Simulation summary

HSE06 on r²SCAN geometries gives an O atom (bonded to 3 In and 1 Zn; 3.43 Å from the defect) at interstitial H (charge -1; as a hydroxyl; nearest metals Zn at 2.5 Å, Ga at 2.7 Å, Ga at 2.8 Å, Zn at 2.8 Å and In at 2.9 Å) in amorphous InGaZnO4 (cooled at 3 K/ps) (remark: such values missed their lab check; a learned potential made the glass; metals trap two of the electrons, and in HSE06 such forms are almost never as stable as charge +1) a quadrupole coupling C_Q of ¹⁷O of 1.30 MHz.